* PtPdNi₂Si₃Ge (Pm): DFT (PBEsol) formation energy per atom -0.58 eV atom⁻¹
* CoPd (P-6m2): DFT (PBEsol) formation energy per atom 0.11 eV atom⁻¹
* HfZrTiSiO₈ (I4̄m2): MS2 (remark: doubtful: it includes the strain energy of another functional's geometry) formation energy per atom -3.19 eV atom⁻¹
* Ta₂NbC₂Si (I4mm): DFT (PBE) formation energy per atom -0.35 eV atom⁻¹
* ordered Sr₀.₇₅Ca₀.₂₅Si₂ (C222): PBE+D3(BJ) (remark: doubtful: it includes the strain energy of another functional's geometry) formation energy per atom -0.42 eV atom⁻¹
* ordered GeS₀.₅Se₀.₅ (Pmc2₁), two-dimensional (2D) nanosheet, layer count 1: DFT-LDA formation energy per atom -0.19 eV atom⁻¹
* HfTaSi₄ (Pmma): PET-OMat-S (machine-learned potential) formation energy per atom -0.42 eV atom⁻¹
* Rb2LiRhCl6 (P-3m1): DFT (PBEsol) formation energy per atom -1.52 eV atom⁻¹